DFT-r2SCAN gives LiNaF2 (space group P4/mmm) a shear modulus of 43 GPa and a Young's modulus of 104 GPa.
DFT-r2SCAN gives Zr2NaNS2 (space group P-3m1) a bulk modulus B0 of 102 GPa.
DFT-r2SCAN predicts that Cr3Si5B (space group C2) (remark: the magnetic order is undecided) has a magnetic moment of 0.11 μ_B/atom.
DFT-r2SCAN predicts that RuNiW2 (space group I4/mmm) has an atomic volume of 13.9 Å³/atom.
DFT-r2SCAN predicts that CmN (space group Fm-3m) has a maximum local moment m_max of 6.52 μB, a μ0M of 2.55 T, an absolute DOS spin polarization at EF of 53 % and an energy gain of the FM state over the most stable alternative spin configuration of 15 meV per magnetic atom.
DFT-r2SCAN gives Ga2Ru5La2 (space group R-3m) (remark: the magnetic order is undecided) a magnetic moment of 0.00 μ_B/atom.
r2SCAN+rVV10 predicts that MoNbAlO6 (space group Cmmm) has a calculated energy gap of 0.43 eV.
r2SCAN+rVV10 predicts that AlInTe2(110) surface (space group I4/mcm) has a surface energy per unit area of 0.27 J m⁻².
DFT-HSE06 predicts that Ge2Si13 (space group P21/m) has a calculated lowest direct bandgap of 1.26 eV, a calculated Eg^SOC of 1.15 eV, a calculated density of 2.72 g/cm3 and an energy above the lowest-energy combination of other phases of 24 meV per atom.
DFT-r2SCAN predicts that Ir3PtPb4O13 (space group R3m) has a shear modulus of 81 GPa and a Young's modulus of 210 GPa.
DFT-r2SCAN predicts that HfPd3K2Se6 (space group R-3m) has a shear modulus of 12 GPa and a Young's modulus of 31 GPa.
r2SCAN+D4 gives uranyl selenate (space group P21/c) a calculated energy gap of 2.61 eV.
DFT-HSE06 predicts that SnGe2O6 (space group P42/mnm) has a calculated energy gap of 3.21 eV.
r2SCAN+U predicts that AlNi16Si7O32 (space group P-43m) has a formation enthalpy of -2.02 eV atom⁻¹.
DFT-r2SCAN gives Pd3NiGeSb3 (space group Pm) a bulk modulus B0 of 117 GPa.
r2SCAN+rVV10 gives Bi2O3 (space group Ia-3) a formation enthalpy of -1.23 eV atom⁻¹. Measurements on Bi2O3 (monoclinic, P21/c) find a formation enthalpy of -574 kJ/mol (298 K).
HSE06 with independent particles, at long wavelengths predicts that CaSn2RuS6O24 (space group R3) (wavelength: 589) has a n(0) (HSE06, IPA) of 1.58 and a zero-frequency IPA birefringence from the HSE06 band structure of 0.005.
r2SCAN, averaged at 300 K, over all directions predicts that orthorhombic bismuth metasilicate (space group Cmc21) has a ⟨mh*⟩ of 1.58 mₑ.
DFT-r2SCAN predicts that HgScHf2N2 (space group P63/mmc) has a calculated density of 11.76 g/cm3, an energy above the lowest-energy combination of other phases of 37 meV per atom, an E_coh of 5.90 eV atom⁻¹ and a N(EF) of 0.32 per eV per atom.
DFT-r2SCAN gives Pd6Ac2Si (space group P4mm) a bulk modulus B0 of 112 GPa.
DFT-HSE06 gives Y7H2O7F5 (space group C2/m) a calculated energy gap of 4.52 eV.
DFT-r2SCAN gives Hf13Y10N24 (space group P-3m1) a bulk modulus B0 of 222 GPa.
DFT-r2SCAN gives Ti10Si5Te2 (space group Ccce) a bulk modulus B0 of 125 GPa.
DFT-r2SCAN gives CuTi24Hf8C20S16 (space group P3m1) a calculated density of 6.13 g/cm3, an energy above the lowest-energy combination of other phases of 75 meV per atom, an E_coh of 6.58 eV atom⁻¹ and a N(EF) of 0.29 per eV per atom.